{"formula": "CaPO3F (calcium phosphorofluoridate)", "sg": "P21/m, No. 11", "xc": "DFT-r2SCAN", "calculated density [g/cc]": 2.91, "energy of cohesion [eV atom⁻¹]": 5.53}
{"formula": "MoBeB", "sg": "P-6m2, No. 187", "xc": "DFT-r2SCAN", "calculated density [g/cc]": 6.91, "energy above the lowest-energy combination of other phases [meV/atom]": -16, "energy of cohesion [eV atom⁻¹]": 5.61, "density of states at the Fermi level [per eV per atom]": 0.29}
{"formula": "RbLiMoO4 (lithium rubidium molybdate)", "sg": "P3, No. 143", "xc": "r2SCAN+U", "calculated density [g/cc]": 3.43}
{"formula": "YCuW2O8", "sg": "P-1, No. 2", "xc": "r2SCAN+rVV10", "calculated density [g/cc]": 7.10, "energy of cohesion [eV atom⁻¹]": 6.49}
{"formula": "ThNiAsPo2", "sg": "Cmcm, No. 63", "xc": "r2SCAN+rVV10", "calculated density [g/cc]": 10.12, "energy of cohesion [eV atom⁻¹]": 4.55, "density of states at the Fermi level [per eV per atom]": 0.256}
{"formula": "Ra3Ba", "sg": "Pm-3m, No. 221", "xc": "DFT-PBEsol", "calculated density [g/cc]": 5.36, "density of states at the Fermi level [per eV per atom]": 1.30}
{"formula": "LuNi2Si2", "sg": "I4/mmm, No. 139", "xc": "DFT-r2SCAN", "calculated density [g/cc]": 8.12, "energy above the lowest-energy combination of other phases [meV/atom]": -56, "energy of cohesion [eV atom⁻¹]": 5.44, "density of states at the Fermi level [per eV per atom]": 0.59}
{"formula": "Sc2CoCu", "sg": "Fm-3m, No. 225", "xc": "r2SCAN+rVV10", "calculated density [g/cc]": 5.46, "energy above the lowest-energy combination of other phases [meV/atom]": 39, "energy of cohesion [eV atom⁻¹]": 4.64, "density of states at the Fermi level [per eV per atom]": 0.52}
{"formula": "OsSbP", "sg": "Pmn21, No. 31", "xc": "r2SCAN+rVV10", "calculated density [g/cc]": 10.59, "energy of cohesion [eV atom⁻¹]": 5.26}
{"formula": "Sc2AlN", "sg": "P63/mmc, No. 194", "xc": "DFT-r2SCAN", "calculated density [g/cc]": 3.37, "energy above the lowest-energy combination of other phases [meV/atom]": 119, "energy of cohesion [eV atom⁻¹]": 5.35, "density of states at the Fermi level [per eV per atom]": 0.54}
{"formula": "RbRa4BaAg2", "sg": "P4/mmm, No. 123", "xc": "r2SCAN+rVV10", "calculated density [g/cc]": 5.30, "energy above the lowest-energy combination of other phases [meV/atom]": 72, "energy of cohesion [eV atom⁻¹]": 2.04, "density of states at the Fermi level [per eV per atom]": 0.81}
{"formula": "Mg2IrPt", "sg": "Fm-3m, No. 225", "xc": "DFT-PBEsol", "calculated density [g/cc]": 12.19, "density of states at the Fermi level [per eV per atom]": 0.32}
{"formula": "BaNi2Si2", "sg": "I4/mmm, No. 139", "xc": "DFT-r2SCAN", "calculated density [g/cc]": 5.31, "energy above the lowest-energy combination of other phases [meV/atom]": 77, "energy of cohesion [eV atom⁻¹]": 4.65, "density of states at the Fermi level [per eV per atom]": 0.47}
{"formula": "Y2NH2", "sg": "P-3m1, No. 164", "xc": "optB86b-vdW", "calculated density [g/cc]": 5.11, "energy above the lowest-energy combination of other phases [meV/atom]": 6, "density of states at the Fermi level [per eV per atom]": 0.31}
{"formula": "NaPb2SbS4", "sg": "C2", "xc": "r2SCAN+rVV10", "calculated density [g/cc]": 5.77, "energy above the lowest-energy combination of other phases [meV/atom]": 30, "energy of cohesion [eV atom⁻¹]": 3.52}
{"formula": "NiSi4", "sg": "R-3m, No. 166", "case": "spin-unpolarized", "xc": "DFT-r2SCAN", "calculated density [g/cc]": 3.68, "energy of cohesion [eV atom⁻¹]": 4.77, "density of states at the Fermi level [per eV per atom]": 0.302}